Simulation summary

Compound, Symmetry, Theory, G [GPa], Modulus of elasticity in tension [GPa], Transverse contraction ratio, D_calc [g/cm^3], Bulk modulus B [GPa], Universal elastic anisotropy (AU)
YScS2, R3m, r2SCAN meta-GGA, 62.9, 156, 0.24, 4.18, 99.1, 0.16
trigonal Pt2RhTe6, P-31m, r2SCAN+rVV10, 36.9, 91.7, 0.24, 9.44, 51.5, 1.7